crystal & symmetry & case & functional & κL along the c axis at room temperature from the phonon BTE with PBEsol [W/m-K] \\
\hline
Ba2CaUO6 & P21/c & temperature: 300 & PBEsol & 1.66 \\
AgGaSeS & Cc & temperature: 300 & PBEsol & 1.00 \\
Sc2GeTe4 & C2/m & temperature: 300 & PBEsol & 1.38 \\
CdAlAsSe & R3m & temperature: 300 & PBEsol & 8.07 \\